First-principles data

At the rev-vdW-DF2 level, RuH(PF₂)(PF₃)₂(ads) → RuH(PF₃)₂(ads) + PF₂(ads) on Ru(0001) (remark: this method missed its lab check; the saddle has no imaginary mode on a rigid slab; an earlier saddle may be higher) shows an activation energy (Ea) relative to the adsorbed reactant state of 0.73 eV.